Simulation summary

With r2SCAN+U, we obtain for B2Ba2Fe2MgO18P4 (P-1, triclinic) an average iron spin moment with its induced spin polarisation included of 4 μB.
Calculations on CsMgCl3·6H2O (C2/c, monoclinic) with r²SCAN yield a hull distance of 0.0 meV per atom, an energy of cohesion of 3.57 eV atom⁻¹ and a calculated density of 2.00 g/cc.
With r²SCAN, we obtain for Sb-121 Mossbauer data on La2NiPt4Sb3 (P-4m2, tetragonal) an average Mössbauer isomer shift (IS) referenced to InSb of 2.19 mm/s.
Calculations on AgBa3Zn2 (P4/mmm, tetragonal) with r²SCAN yield a Vzz at the Ag nucleus of -2.47 ×10²¹ V/m², an Ag quadrupolar asymmetry parameter ηQ of 0.00, a Vzz at the Zn nucleus of 0.22 ×10²¹ V/m², a Zn quadrupolar asymmetry parameter ηQ of 0.00, a magnitude of e²qQ/h at the Zn site of 0.647 MHz and a highest ν_NQR(Zn) of 0.194 MHz.